ZnIn3Ga3Ge2 [P-62m] by r2SCAN meta-GGA => occupation n_4p per Ge atom 2.7, germanium 4p band centre (filled states only, Fermi level at zero) -3.44 eV
BaNbO6SrY [P-1] by r2SCAN meta-GGA => occupation n_5p per Ba atom 5.9, VBM-referenced center of mass of the occupied Ba 5p partial DOS -10.28 eV, occupation n_4d per Y atom 1.3, VBM-referenced center of mass of the occupied Y 4d partial DOS -2.18 eV, occupation n_4d per Nb atom 2.5, VBM-referenced center of mass of the occupied Nb 4d partial DOS -3.10 eV
BaNiF6 [R-3m] by r²SCAN+U => occupation n_5p per Ba atom 6.0, VBM-referenced center of mass of the occupied Ba 5p partial DOS -8.49 eV, occupation n_3d per Ni atom 7.7, VBM-referenced center of mass of the occupied Ni 3d partial DOS -3.69 eV, occupation n_2p per F atom 5.6, VBM-referenced center of mass of the occupied F 2p partial DOS -1.77 eV
AuBCaPt3 [P6/mmm] by r2SCAN meta-GGA => occupation n_5d per Pt atom 9.0, platinum 5d band centre (filled states only, Fermi level at zero) -3.71 eV, occupation n_5d per Au atom 9.7, gold 5d band centre (filled states only, Fermi level at zero) -4.39 eV, occupation n_2p per B atom 2.6, boron 2p band centre (filled states only, Fermi level at zero) -5.49 eV